An O atom (bonded to 3 In and 1 Ga; 2.59 Å from the defect) at an O vacancy (charge 0; the missing O was bonded to 2 In, 1 Ga and 1 Zn; nearest metals Zn at 1.8 Å, In at 1.9 Å, In at 2.7 Å, Ga at 3.3 Å and Ga at 3.5 Å) in amorphous InGaZnO4 cooled from the melt at 270 K/ps was studied in DFT (r2SCAN) (remark: such values missed their lab check; a learned potential made the glass; includes a lasting rearrangement of the glass), where its ¹⁷O NMR quadrupolar coupling parameter C_Q equals 2.61 MHz and its quadrupolar asymmetry equals 0.68.